[HSE] Cd3HgSTe3 (Pm): theoretical band gap = 0.91 eV
[r²SCAN] Sc3RhZn2 (P4/mmm): volume = 17.8 Å³/atom